Simulation summary

Formula & Symmetry & System & Theory & Remark & Result \\
\hline
O3 on the (111) surface of rhodium precovered with 3.0 CH2CHCH2 species per nm² & - & 1.01 nm² cell & rev-vdW-DF2 & includes a transfer of charge that depends on the cell, and is probably overstated; an adsorbed state may be short-lived; only a state on top of the layer, and a chemisorbed one may have been missed; it may split as it lands & longest O-O bond length within the adsorbate 1.34 Å \\
amorphous SiO2 with a surface OH density of 4.1 nm⁻² & - & surface O atom (bonded to Si, and to Si of the adsorbate; 0.3 Å below the adsorbate-free surface's top heavy atom; one of 2 alike) beside the adsorbed product of the step O-H* + O-SiMe2(NMe2)* → (O)2SiMe2* + HNMe2 (earlier: SiMe2(NMe2)2 binds at O-H and loses NMe2 as HNMe2), coverage 0.69 per nm² & HSE06 ΔSCF on r2SCAN+rVV10 geometries & its lab check passed, but had no case like this; one small patch, and a learned potential made the glass; the surface is metastable, as it has a lower form; the product may have lower forms & core-level O 1s binding energy (from the vacuum level of the adsorbate-free surface, calibrated to one measured line) 537.96 eV; core-level O 1s binding-energy shift (relative to the substrate's own line) -0.21 eV \\
adsorbed TaF5 on an unsupported MoS2 monolayer & - & coverage 0.72 per nm², intact & ωB97M-V//r2SCAN+rVV10 & not checked against measurements; counts from the monomer, though the vapour can be largely dimers & adsorption energy (negative if bound) -0.56 eV \\
substitutional Ta on the W site in freestanding 2H-WSe2 monolayer & - & - & DFT-HSE06 & depends on the cell's size; such values missed their lab check & transition level above valence band (+1/0) -0.22 eV; transition level below conduction band (+1/0) 2.29 eV; transition level relative to the vacuum level (+1/0) -5.69 eV; transition level above valence band (0/-1) 0.52 eV; transition level below conduction band (0/-1) 1.55 eV; transition level relative to the vacuum level (0/-1) -4.95 eV \\
gas-phase dissociative electron attachment e⁻ + Ru(CO)3(NMe3) → Ru(CO)2(NMe3)⁻ + CO & - & - & PBE0-D3(BJ)//ωB97X-D3(BJ) & not checked against measurements & thermochemical threshold energy at 0 K 1.22 eV \\
intermediate in the aqueous cleavage of the Si-O bond of Si(CH3)(OH)2-OSi(OH)3 (a cluster model of a low-k organosilicate) by OH⁻ & - & 3 further explicit waters, etchant at 1 mol/L, associative path; at this point: adduct & ωB97M-V/SMD//B3LYP-D4 & - & Si-O Wiberg bond order (bond to the leaving group) 0.48; intrinsic atomic orbital charge on the central Si 1.78 e; intrinsic atomic orbital charge on the leaving O -1.02 e \\
adsorbate-free W(110) against non-crystalline Si3N4 with 4.3 NH2 and 4.3 NH per square nanometre & - & initial uptake of dicarbonyl(methylcyclopentadienyl)(nitrosyl)molybdenum after the inhibitor acetic acid (100 Pa; a full layer wherever it stays), precursor at 10 Pa & transition-state theory on rev-vdW-DF2//r2SCAN+rVV10 (no better than guessing on published processes) & this method missed its lab check on sticking probabilities; first steps on ideal surfaces, not a film's selectivity; one patch of a glass that a learned potential made; the slab has a lower form; this approach missed its lab check on selectivity; uptake on Si3N4 may be too high; uptake on W(110) is rough & log10 of the uptake rate on W(110) over that on Si3N4 (150 °C) -5.3; log10 of the uptake rate on W(110) over that on Si3N4 (250 °C) -4.9; log10 of the uptake rate on W(110) over that on Si3N4 (350 °C) -4.7 \\
an O vacancy near the interface of amorphous Al2O3 on amorphous In3GaZn2O8 & - & 5.2 Å into the amorphous In3GaZn2O8 from interface 2, at a site bonded to 2 In + 2 Zn & DFT-HSE06 & one site in one model; one charge is only metastable; the glass itself may hold the carrier; a lower structure may be missing; this method missed its lab check & transition level above valence band of amorphous In3GaZn2O8 (+2/+1) 2.91 eV; transition level below conduction band of amorphous In3GaZn2O8 (+2/+1) -0.65 eV; transition level above valence band of amorphous Al2O3 (+2/+1) 3.39 eV; transition level below conduction band of amorphous Al2O3 (+2/+1) 2.05 eV; transition level above valence band of amorphous In3GaZn2O8 (+2/0) 2.37 eV; transition level below conduction band of amorphous In3GaZn2O8 (+2/0) -0.11 eV \\
Cl occupying Si sites at the (211) twin boundary of C11b MoSi2 & - & one solute atom per 0.85 nm² & DFT-r2SCAN & not checked against measurements & Rice-Wang change in the work of separation per solute atom (negative if embrittling) (solute left where the cleavage finds it) -2.87 eV; change in the work of separation per area (solute left where the cleavage finds it) -0.54 J/m²; free-surface segregation energy from a substitutional site in bulk MoSi2 (negative if bound) (solute left where the cleavage finds it) -4.65 eV \\
pristine Ir(111) & - & surface Ir atom (bonded to 9 Ir, and to C of the adsorbate; 0.1 Å above the adsorbate-free surface's top heavy atom; one of 3 alike) beside the adsorbed product of the step Pt(MeCp)Me3 → Pt(MeCp)Me2* + Me*, coverage 0.98 per nm² & r2SCAN on r2SCAN+rVV10 geometries & the product may have lower forms & Bader charge of Ir (ground state) 0.07 e; Bader charge of Ir (with the core hole, counting its charge) -0.11 e \\
NbAu2 & P6/mmm & r2SCAN structure & r2SCAN + SOC + Boltzmann transport with a constant relaxation time & the same calculation in r2SCAN missed its lab check on Hall coefficients for a constant mean free path; the lattice has imaginary phonons at 295 K in one or more functionals; a component's sign depends on the scattering that is assumed; so anisotropic that a polycrystal's value can lie far from the mean & ordinary weak-field Hall coefficient at 295 K (negative if electron-like) (field along a) 0.230 ×10⁻¹⁰ m³/C; ordinary weak-field Hall coefficient at 295 K (negative if electron-like) (field along c) 14.6 ×10⁻¹⁰ m³/C; ordinary weak-field Hall coefficient at 295 K (negative if electron-like) (averaged over directions) 5.02 ×10⁻¹⁰ m³/C \\
the reaction NH3* → NH2* + H* on Ru(0001) precovered with 1.3 chd per nm² & - & 1.59 nm² cell, chd: 1,3-cyclohexadiene & RPBE//rev-vdW-DF2 & the search may have missed a lower arrangement of the layer; any barrier to entering the layer is left out & energy of the transition state relative to the gas-phase reactant 0.86 eV \\
the aqueous reaction SiF3(CH2CH2SiH3) + H2O → SiH3(CH2CH3) + SiF3(OH) & - & undissociated molecules at 1 mol/L in pure water, no explicit solvent & ωB97M-V/C-PCM//B3LYP-D4 & checked against only a few measurements & Gibbs energy of reaction at 25 °C -100.1 kJ/mol \\
gas-phase dissociation Sb(OEt)3⁻ → Sb(OEt)2⁻ + OEt & - & - & ωB97M-V//ωB97X-D3(BJ) & not checked against measurements; a structure keeps a stray imaginary mode & dissociation energy at 0 K 2.21 eV \\
titanium mononitride & Fm-3m & interstitial sulfur atom (S_i), most stable site, S takes a site of N and pushes that atom out, S next to 6 Ti and 6 N, host N displaced off the lattice sites, S taken from H2S with release of H2 & PBEsol on rescaled r2SCAN geometries & not checked against measurements; the small cell strains the interstitial, raising its energy & solution energy (without zero-point energy) 7.42 eV; solution energy (with zero-point energy from r2SCAN) 7.37 eV \\
palladium monosilicide & Pnma & stoichiometric crystal & RPBE + transition-state theory with r2SCAN vibrations & the same calculation in r2SCAN missed its lab check on diffusion in compounds; a lower path may exist & Arrhenius activation energy at 300 °C of the net-transport (not tracer) diffusivity of Si (along a) 1.75 eV; log10 of the net-transport (not tracer) diffusivity of Si in cm²/s at 100 °C (along a) -25.2; log10 of the net-transport (not tracer) diffusivity of Si in cm²/s at 300 °C (along a) -16.9; log10 of the net-transport (not tracer) diffusivity of Si in cm²/s at 400 °C (along a) -14.6 \\